Calculations on La substituting for Sr in infinite-layer SrCuO2 (P4/mmm) (1 in 8) with r²SCAN yield a lattice parameter a of 3.929 angstrom, a c-axis length of 3.423 angstrom, a mean dopant–neighbour distance over the 8 closest atoms of 2.544 angstrom and a relative change in volume per atom of 0.436 %. Calculations on neutral Hg on the Se site (Hg_Se) (site 3 of 4) in Hg1 Se6 Zn5 (R3, #146) (24-atom supercell, referenced to the pure elements) with PET-OMat-S (machine-learned potential) yield an energy of formation of 3.34 eV. With HSE, we obtain for a (100)-oriented slab of Al2 Au2 Sr1 (slab thickness of about 9 Å, indexed in the ordered cell, Al atoms nearest the surface replaced with Ga) a work function φ of 3.67 eV. With PET-MAD-S 1.6 (machine-learned potential), we obtain for a neutral missing La atom (v_La) in In1 La2 Pd2 (P4/mbm, #127) (30-atom supercell, referenced to the pure elements) an energy of formation of 3.42 eV. With DD-r2SCANH, we obtain for a neutral missing Se atom (v_Se) in Co1 P1 Se1 (P2₁3, #198) (48-atom supercell) a calculated largest gap near EF of 0.776 eV and a calculated energy of the lowest unoccupied state relative to the highest occupied state of 0.776 eV. With r²SCAN, we obtain for a neutral Mn interstitial in BaMnS2O8 (P321) (36-atom cell) a total spin magnetic moment of the cell of 18 Bohr magnetons and a maximum spin magnetic moment on a single atom of 4.193 Bohr magnetons. With GGA-PBEsol, we obtain for I replacing Te (I_Te) (site 2 of 4) in a sheet of Mo1 Ta1 Te4 (1 of 24 replaced) a density of states N(E) averaged over approximately EF ± 0.4 eV of 0.369 states/eV per atom. Calculations on a (001)-oriented slab of As2 Ba1 Ir1 (ca. 11 Å thick, in the ordered crystal's own setting) with HISS yield a calculated band gap of 0.00 eV. With GGA-PBEsol, we obtain for Ge2 La1 Ni1 Ru1 (I-4m2, #119) a V/N of 17.6 A^3/atom. With HSE12s, we obtain for As3 B2 In2 P1(010) surface (Cm, #8) (3.7 Å slab) a calculated direct band gap of 1.855 eV. Calculations on a (10-10) film of Mg3Y3Pd2Au (about 13 Å thick (on the ordered crystal's own axes)) with HSE yield a work function φ of 3.22 eV. Calculations on Cu1 Nb1 Pt1 Rh1 (I-4m2, #119) with r²SCAN yield a calculated band gap of 0.00 eV. With r²SCAN, we obtain for a neutral interstitial H atom (Hᵢ) in Co1 Ir1 La1 O6 (P312, #149) (27-atom supercell) a spin polarisation of the electronic states near the Fermi level of -35.58 %, a total spin magnetic moment of the cell of 7.987 Bohr magnetons and a maximum spin magnetic moment on a single atom of 1.118 Bohr magnetons. Calculations on a neutral missing Hg atom (v_Hg) (site 1 of 2) in Hg3 S7 Zn4 (I-4m2, #119) (28-atom supercell, referenced to the pure elements) with DFT-LDA (remark: doubtful: it includes the strain energy of another functional's geometry) yield an energy of formation of 3.27 eV. With r²SCAN, we obtain for the (110) surface of AuInSn (F-43m) (9.3 Å film) (remark: doubtful) a work function φ of 4.33 eV. Calculations on Te substituting for S (site 1 of 3) in Ag3AsS4 (Pmn21) (1 in 16) with GAM (remark: doubtful: it includes the strain energy of another functional's geometry) yield a ΔE_sub of 0.57 eV. Calculations on In3 La5(101) surface (I4/mcm, #140) (13.8 Å slab) with GGA-PBEsol yield a density of states N(E) averaged over approximately EF ± 0.2 eV of 1.180 states/eV per atom. With SevenNet-l3i5 (machine-learned potential), we obtain for a neutral missing Ni atom (v_Ni) (site 4 of 4) in Co1 Fe4 Ni2 Pd1 (Pm, #6) (48-atom supercell, referenced to the pure elements) an energy of formation of 1.15 eV. With rVV10, we obtain for Ca3 Rh1 Sn3(110) surface (C2/m, #12) (8.4 Å slab) a calculated band gap of 0.00 eV. With WC, we obtain for O4 Pb1 Zr1(110) surface (I4₁/a, #88) (5.5 Å slab) an electron affinity (EA) of 5.09 eV. Calculations on S replacing N (S_N) (6-fold site) in Ba2 N3 V1 (Cmcm, #63) (1 of 18 replaced) with r²SCAN (remark: doubtful: the moment doesn't fit the electron count, so bands are partly filled on this k-mesh) yield a total spin magnetic moment of the cell of 0.834 Bohr magnetons and a maximum spin magnetic moment on a single atom of 0.197 Bohr magnetons. Calculations on Al replacing B (Al_B) in B4 Ir4 La1 (P4₂/n, #86) (1 of 16 replaced) with SG4 (remark: doubtful: it includes the strain energy of another functional's geometry) yield a ΔE_sub of 0.80 eV. With HSE, we obtain for a neutral Ga vacancy (site 3 of 4) in Ga4Al4P7As (P1) (32-atom cell, from the pure elements) (remark: doubtful: it includes the strain energy of another functional's geometry) an energy of formation of 5.42 eV. Calculations on the (10-11) surface of YLuO3 (R-3) (9.3 Å film) with GAM yield an IP of 4.73 eV.